Calculations on Mg2Sr3BaAs2P2 (Cm) with WC (remark: doubtful: it includes the strain energy of another functional's geometry) yield an E_mix (ref. BaSr3Mg2As4 and BaSr3Mg2P4, both Cm) of -4.876 meV per atom.